IrTi [#63] / DFT-r2SCAN / Ti 3d electron count per atom (filled states): 2.8 / occupied Ti 3d band centre relative to E_F: -2.66 eV / Ir 5d electron count per atom (filled states): 8.0 / occupied Ir 5d band centre relative to E_F: -3.49 eV
Ce4LiGe4 [#62] / DFT-r2SCAN / Ge 4p electron count per atom (filled states): 2.9 / occupied Ge 4p band centre relative to E_F: -2.00 eV
Au5Ge2Sb2 [#12] / DFT-r2SCAN / Au 5d electron count per atom (filled states): 9.6 / occupied Au 5d band centre relative to E_F: -4.71 eV / Ge 4s electron count per atom (filled states): 1.7 / occupied Ge 4s band centre relative to E_F: -8.25 eV / Ge 4p electron count per atom (filled states): 2.7 / occupied Ge 4p band centre relative to E_F: -3.59 eV
CaTi3B4O12 [#5] / r2SCAN+U / Ti 3d electron count per atom (filled states): 2.0 / occupied Ti 3d band center relative to the valence band maximum: -4.36 eV / B 2p electron count per atom (filled states): 1.0 / occupied B 2p band center relative to the valence band maximum: -7.15 eV / O 2p electron count per atom (filled states): 5.0 / occupied O 2p band center relative to the valence band maximum: -5.47 eV